When GaRu₃Sc₂ in R3̄m, no. 166 is calculated with r2SCAN, the net magnetization is 0.32 Bohr magnetons per atom.

We ran r²SCAN+rVV10 on PuRb₂Br₄F₂ in C2/m, no. 12 and found that its net magnetization is 0.44 Bohr magnetons per atom.

We ran r²SCAN+rVV10 on CuN2F2 in C2/m and found that its net magnetization is 0.00 Bohr magnetons per atom.

When CsMnPuS3 in Cmcm is calculated with r²SCAN+rVV10, the net magnetization is 0.00 Bohr magnetons per atom.

We ran r²SCAN+U on Cr₂GaScO₆ in R3, no. 146 and found that its net magnetization is 0.60 Bohr magnetons per atom.

We ran r2SCAN on RuBaF₆ in R3̄m, no. 166 and found that its net magnetization is 0.00 Bohr magnetons per atom.

Experimentally, PtU (Cmcm) has a saturation moment per atom of 0.113 μB (CrB type). We ran r2SCAN on PtU in Cmcm, no. 63 and found that its net magnetization is 0.00 Bohr magnetons per atom.

When CeLaF₆ in Amm2, no. 38 is calculated with r²SCAN+U, the net magnetization is 0.12 Bohr magnetons per atom.

We ran r2SCAN on ZnCo₂Y₆ in Immm, no. 71 and found that its net magnetization is 0.00 Bohr magnetons per atom.

When Co₄CuS₈ in F4̄3m, no. 216 is calculated with r2SCAN, the net magnetization is 0.00 Bohr magnetons per atom.

We ran r²SCAN+U+rVV10 on PtFeCl₆ in C2/c, no. 15 and found that its net magnetization is 0.00 Bohr magnetons per atom.

When AuCo₂Y₆ in Immm, no. 71 is calculated with r2SCAN, the net magnetization is 0.00 Bohr magnetons per atom.